Calculated properties

formula & space group & case & method & E$_{vac}$ − E$_{F}$ [eV] \\
\hline
tetragonal Ba$_{5}$AgZn$_{4}$(110) surface & P4/mmm & 8.5 Å thick film & PBEsol & 2.54 \\